Simulation summary

[PBE] monoclinic SiCO4 in Cc: lattice constant a = 4.500 Å, lattice constant b = 7.811 Å, lattice constant c = 7.488 Å, density = 2.627 g/cm³, mean distance to the nearest neighbour = 1.425 Å, β of the conventional cell = 90.91 °
[rev-vdW-DF2] Sn2PtS5Se in P3m1, Cr substituting for Pt, 1 in 4: lattice constant a = 3.675 Å, lattice constant c = 16.66 Å, mean distance from the doped site to its 6 nearest neighbours = 2.423 Å, change in volume per atom = -1.050 %